Computed values

According to DD-RSH-CAM, interstitial C in InAl3P4 [P-43m] (an ordered alloy) has a d_min(C–P), q = +2 of 1.76 Å, a d_min(C–P), q = +1 of 1.79 Å, a d_min(C–P), q = 0 of 1.77 Å, a d_min(C–P), q = -1 of 1.77 Å and a d_min(C–P), q = -2 of 1.84 Å.
According to B3LYP-D4/C-PCM, the intermediate in the aqueous cleavage of the Ge-Ge bond of GeH(GeH3)2-GeH3 (a cluster model of germanium) by acid hydrolysis with H3O⁺ (3 further explicit waters, etchant at 1 mol/L, dissociative path; at this point: with the bond broken and nothing in its place) has a distance between the central Ge and the leaving Ge of 3.176 Å.
According to HSE06, substitutional Pd on the Ti site in tetragonal strontium titanium oxide [No. 140] (charge -1, spin 1/2, about C1 symmetry) (remark: some of the distortion may be the host's own) has a summed spin population Σρ(O) of 0.29 electrons, a summed spin population Σρ(Pd) of 0.63 electrons, a summed spin population Σρ(Sr) of -0.01 electrons and a summed spin population Σρ(Ti) of 0.08 electrons.
At the PBEsol on HSE06 geometries level, Ga on Al's site next to O on N's site in wurtzite AlN [P63mc] (charge 0, spin 1/2, about Cs symmetry, nucleus: Al with 4 N at 1.87 to 1.90 Å, 3.09 Å from the atom with the most spin, mean of 2 alike) (remark: this charge is never the stable one; the isotropic part lacks core polarization) shows an isotropic component of the aluminum-27 hyperfine interaction of 22.3 MHz and a ²⁷Al anisotropic hyperfine constant b (A∥ = a + 2b) of 0.94 MHz.
At the ωB97M-V/SMD//B3LYP-D4 level, the aqueous Si(OH)3-OSi(OH)2F + H3PO4 reaction (Si–O cleavage, SiO2 cluster model) (3 further explicit waters, etchant at 1 mol/L, associative path) (remark: this method missed its lab check) shows a Gibbs energy change ΔG for forming the prereaction complex from the separated reactants at 25 °C of 6.3 kJ mol⁻¹, a relative Gibbs free energy of TS1 (Si-O bond forming and 2 H transfers, 25 °C, separated reactants set to zero) of 65.1 kJ mol⁻¹, a relative free energy ΔG of the adduct IM1 at 25 °C (separated reactants taken as zero) of 34.1 kJ mol⁻¹, a ΔG of the second intermediate vs. separated reactants (adduct, 25 °C) of 55.2 kJ mol⁻¹, a Gibbs energy ΔG at 25 °C of transition state 3 (silicon–oxygen bond cleavage accompanied by hydrogen transfer) referenced to infinitely separated reactants of 72.0 kJ mol⁻¹ and a relative free energy of the product complex (PC) at 25 °C, with the sum of the isolated reactants set to zero of 18.8 kJ mol⁻¹.
At the optB88-vdW on rev-vdW-DF2 geometries level, an ordered monolayer of the carboxylic acid C7H6O2 (R-COOH → RCOO* + ½ H2, R = phenyl) on clean Pt(111) (4.28 molecules per nm², 2 per cell) (remark: not checked against measurements; noisy by about 0.05 eV) shows a bare-substrate work function of 5.99 eV.
At the optB86b-vdW on r²SCAN geometries level, substitutional Rh on the Al site in IrAl intermetallic [No. 221] (remark: not checked against measurements; may not be converged with the cell's size) shows a dissolution energy of Rh with elemental bulk Rh and Al as reference states of 2.54 eV.
At the PBEsol level, interfacial Te in the Cu(111)/Si3N4(0001) coincidence interface (beta polymorph of Si3N4) (one solute atom per 0.50 nm², matched at 9:1 surface cells, rotated by 0°, Si3N4 strained by -0.3% and -0.3%) (remark: the same calculation in r2SCAN missed its lab check; an idealized interface, with no sites tried inside the Si3N4; the conductor would break within itself first; the fracture surfaces are metastable) shows a ΔW_sep per solute atom (Rice-Wang), solute on the Cu fracture surface, negative for embrittlement of -2.01 eV.
At the LDA level, polar o-HfO2 with 6.25% of the cations replaced by In and 1.56% of the O sites left vacant as compensation ((111) film at 0% biaxial strain, one quasi-random Hf30In2O63 cell, lowest unconstrained path found for polarization reversal in 32 formula units) (remark: not checked against measurements) shows an energy barrier to polarisation reversal, ΔE_b of 56.3 meV per formula unit.
At the transition-state theory on rev-vdW-DF2//r²SCAN+rVV10 level, the ligand transfer F* + CCl4 → Cl* + CFCl3, which hands Cl to a top Hf atom (originally bonded to 6 F) on amorphous HfF4 (1.39 nm² cell) (remark: r2SCAN+rVV10 missed its lab check on barriers; one site of one small amorphous model; the saddle may be that of another motion) shows a common logarithm of the reaction frequency per free site in s⁻¹ at 150 °C, gas supplied at 1 Torr of -2.0, a common logarithm of the reaction frequency per free site in s⁻¹ at 250 °C, gas supplied at 1 Torr of -1.3, a common logarithm of the reaction frequency per free site in s⁻¹ at 350 °C, gas supplied at 1 Torr of -0.9, a log10 k (k in s⁻¹) at 150 °C, starting from the adsorbed state of 5.6, a log10 k (k in s⁻¹) at 250 °C, starting from the adsorbed state of 6.8 and a log10 k (k in s⁻¹) at 350 °C, starting from the adsorbed state of 7.7.
According to HSE06-D3(BJ)//r²SCAN+rVV10, the etch step (*Ge)2GeBr2 + HBr(g) → (*Ge)GeBr3 + *GeH (HBr breaking the Ge-Ge back bond; once the site has reacted with 1 HBr) on H-covered Ge(111) with one adatom bound to each topmost Ge (1.25 nm² cell) (remark: its k-points omit Γ, so the gap may be too wide) has a computed band gap of the thin slab before the reaction step, including surface states of 1.79 eV, an E_HOMO − E_vac of the slab before reaction of -5.39 eV, a vacuum-referenced lowest unoccupied eigenvalue of the slab prior to the step of -3.60 eV, a computed thin-slab energy gap at the reaction saddle point, taking surface states into account of 0.98 eV and a computed HOMO–LUMO gap of the thin slab with the reaction products adsorbed, including surface states of 1.20 eV.
According to ωB97M-V/SMD//B3LYP-D4, the first transition state in the aqueous oxidation of the Si-H bond of Si(OSiH3)(SiH3)2-H (a cluster model of silicon's native oxide) by H2O2 with F⁻ (3 further explicit waters, etchant at 1 mol/L, its parts already together, multistep oxidation; at this point: Si-O forms and 2 H transfers) has a Wiberg index of the scissile Si–H bond to the leaving group of 0.90, an IAO net charge q(Si) of the central atom of 0.69 e, a leaving H atom charge (IAO) of -0.15 e and a Wiberg bond index (WBI) for the incipient Si–O bond of 0.26.